| Compound | System | Method | Remark | Result |
|---|---|---|---|---|
| glassy LaAlO3 | reaction La-O + HF → La-F + H-O of one molecule with one La-O bond, single typical site, bond length 2.59 Å, first shell of target La: 7 O, of leaving O: 1 Al and 3 La, angles to the bond at O: 92°, 99°, 102° | r2SCAN+rVV10 | this method missed its lab check on reaction energies; a learned potential made the glass; other bonds change too; the search is unsure in glasses with a metal; the molecule falls apart with no barrier | reaction energy (from the free gas and the empty glass, negative if favourable) -0.67 eV |
| amorphous In-Zn oxide (In:Zn = 1:1) | O atom (bonded to 2 In and 2 Zn at 2.07 to 2.18 Å), defect-free, quenched sample 4 | r2SCAN with semicore states | such values missed their lab check; a learned potential made the glass | quadrupole coupling C_Q of ¹⁷O -3.44 MHz |
| layered hexagonal (held flat) GaN with As on 8.33% of the anion sites | stress-free, Ga48N44As4 cell | r²SCAN | not checked against measurements | energy relative to the wurtzite phase 533.9 meV per formula unit |
| amorphous HfO2 with 6.7 OH per 100 Å² of surface | reaction O-H* + ZrCl4 → O-ZrCl3* + HCl, supercell area of 1.19 nm² | HSE06-D3(BJ)//r2SCAN+rVV10 | not checked against measurements; includes a surface proton's move; one patch of a glass that a learned potential made | reaction energy (from the separated reactants to the adsorbed products) -2.02 eV; reaction energy (from the separated reactants to the separated products) -1.69 eV; desorption energy of the gaseous product 0.33 eV |
| low-density amorphous InGaZnO4 (4.75 g/cm³) | O atom (bonded to 3 In and 1 Zn; 3.98 Å from the defect) at an O vacancy holding two H (charge +2; as one H on metal and a hydroxyl; the missing O was bonded to 2 In and 1 Ga; nearest metals Ga at 1.7 Å, In at 2.0 Å, In at 2.4 Å, Ga at 3.3 Å and Zn at 3.8 Å) | LAK on r2SCAN geometries | such values missed their lab check; a learned potential made the glass; the sign means little, as η is near 1 | quadrupole coupling C_Q of ¹⁷O 0.74 MHz |
| O-covered Ir(111) (0.25 ML, fcc sites, 2×2) | Si atom (bonded to O and 3 C) of intact adsorbed SiMe3(OMe), 0.98 nm⁻² coverage | PBEsol ΔSCF on r2SCAN+rVV10 geometries | not checked against measurements; a bond of the surface opens | core-level Si 2p3/2 binding-energy shift (relative to Si bonded to O and 3 C in gaseous SiMe3(OMe), after adding the adsorbate-free surface's work function) -0.05 eV |
| Pca2₁ HfO2 with 3.12% Ca on cation sites, compensated by vacancies on 1.56% of O sites | ε = -2% (biaxial), (111) film, Hf31CaO63 SQS supercell, uniform P reversal, spacer and polar layers trading places | r2SCAN+rVV10 | - | mean travel of the anions relative to the cations 0.566 Å; effective charge of an anion over its travel -1.95 e |
| bare C54-TiSi2(001) | reaction Hf(NMe2)4 → Hf(NMe2)3* + NMe2* (Hf(NMe2)4 = tetrakis(dimethylamido)hafnium) at a full inhibitor layer of trimethoxy(propyl)silane (bound by Si(nPr)(OMe)3 → SiC5H13O2* + CH3O*; 1.3 per nm²), less one molecule per cell,, 1.57 nm² cell | r2SCAN+rVV10 | not checked against measurements; the slab has a lower form | transition-state energy (relative to the separated reactants) -2.76 eV; activation barrier (from the adsorbed state) 0.70 eV; shift of the transition-state energy by the inhibitor (inhibited less uninhibited surface, each at its best site) 0.05 eV; reaction energy (from the separated reactants to the adsorbed products) -3.14 eV |
| amorphous In-Ga oxide (In:Ga = 1:1) | O atom (neighbours In at 2.16 Å (which has 6 O), In at 2.16 Å (6 O), In at 2.22 Å (5 O), In at 2.32 Å (4 O); 3.7 Å from the defect) at an O vacancy (charge 0; the missing O was bonded to 4 In; nearest metals In at 1.7 Å, In at 2.1 Å, In at 2.5 Å, In at 2.6 Å and Ga at 3.8 Å) | LAK with a full core hole on r2SCAN geometries | such values missed their lab check; a learned potential made the glass; includes a lasting rearrangement of the glass | shift of the onset of the O K-edge absorption (relative to the same atom without the defect) 0.06 eV; shift of the centroid of the O K-edge absorption (relative to the same atom without the defect) 0.03 eV |
| substrate-free Hf0.5Zr0.5O2 film 8 cation layers thick, cut parallel to the (111) plane of the monoclinic P21/c crystal | lateral cell dimensions optimized, areas counted as cut, Hf and Zr on alternating atomic planes, nothing adsorbed | r2SCAN+rVV10 | not checked against measurements | mean bond length in cation layer 7 (counted from the face with the higher vacuum level) 2.125 Å; mean bond length in cation layer 8 (counted from the face with the higher vacuum level) 2.105 Å |
| (10-14) surface of MgCl2 | reaction Mg* + 2 Cl* + HI(g) → Mg vacancy + MgClI(g) + HCl(g) at a top Mg atom (originally bonded to 5 Cl), cell area 1.56 nm² | rev-vdW-DF2//r2SCAN+rVV10 | r2SCAN+rVV10 missed its lab check on which materials etch | overall reaction energy per atom removed 3.02 eV |
| amorphous In-Ga-Zn oxide (In:Ga:Zn = 4:1:1) | O atom (bonded to 3 In and 1 Ga; 3.82 Å from the defect) at an O vacancy (charge +2; the missing O was bonded to 3 In and 1 Zn; nearest metals In at 2.4 Å, In at 2.4 Å, In at 2.5 Å, Zn at 2.5 Å and Zn at 3.2 Å) | r²SCAN | not checked against measurements; a learned potential made the glass; without the cell's charged background, about 0.2 eV higher per unit of positive charge; with the core hole its sign may differ | initial-state O 1s binding-energy shift (relative to its element's mean in the defect-free film) 0.56 eV; initial-state O 1s binding-energy shift (relative to the same atom without the defect) -0.03 eV |
| rutile TiO2 with 2 Sc for Ti and 1 O vacancy in 8 formula units | lowest arrangement found, (101) film clamped to the lattice of RuO2, space group P1 | HSE06 on r2SCAN+rVV10 geometries | not checked against measurements | calculated band gap 3.96 eV |
| clean tungsten (110) surface | reaction Ru(tmm)(CO)3 → Ru(tmm)(CO)2* + CO* (Ru(tmm)(CO)3 = tricarbonyl(trimethylenemethane)ruthenium) at a full inhibitor layer of butanal (bound by butanal → C4H7O* + ½ H2; 4.0 per nm²), supercell area of 1.48 nm² | r2SCAN+rVV10 | the inhibitors move aside, over an unknown barrier | reacting Ru-C distance at the transition state 2.43 Å; reacting C-W distance at the transition state 2.18 Å |
| elementary step HCHO* + * → HCO* + H* on Mo(110) | - | RPBE//rev-vdW-DF2 | not checked against measurements | reaction energy (each species adsorbed separately) -0.42 eV |
| hydroxyl-covered (0001) face of alpha-Al2O3 bearing 15.3 bridged OH groups per square nanometre | C atom (in C4H12N2Zr; bonded to 3 H and N; one of 4 alike) of the adsorbed product of the step O-H* + O-Zr(NMe2)3* → (O)2Zr(NMe2)2* + HNMe2 (earlier: Zr(NMe2)4 binds at O-H and loses NMe2 as HNMe2), 0.73 nm⁻² coverage | r2SCAN ΔSCF on r2SCAN+rVV10 geometries | not checked against measurements; the product may have lower forms | core-level C 1s binding-energy shift (relative to C bonded to 3 H and N in gaseous Zr(NMe2)4) -1.21 eV; initial-state part of the C 1s shift (relative to C bonded to 3 H and N in gaseous Zr(NMe2)4) -0.48 eV; final-state (screening) part of the C 1s shift (relative to C bonded to 3 H and N in gaseous Zr(NMe2)4) -0.73 eV |